ordered Cd$_{0.4}$Zn$_{0.6}$S$_{0.6}$Se$_{0.4}$ (space group R3m), uniaxially strained by +0.8% along [0001] | DFT-PBEsol | theoretical lowest direct band-gap energy E$_{dir}$ 1.078 eV
LaVSe$_4$ (space group I4$_1$/a) | DFT-HSE06 | ΔE$_f$ -1.17 eV atom⁻¹